DFT results

[DFT-r2SCAN] trigonal BaMgO2(11-21) surface (space group P3121): E_surf = 1.09 J m-2
[r2SCAN+rVV10] trigonal Cd2Ni(BF4)2F6(0001) surface (space group P-3): ionization potential (semilocal DFT) = 11.45 eV, χ (semilocal DFT) = 9.08 eV
[DFT-r2SCAN] orthorhombic FeNiB2 (space group Amm2): theoretical bandgap energy = 0.00 eV
[DFT-r2SCAN] Ra3Ge2Po6 (space group R-3c): net magnetization = 0.00 μ_B/atom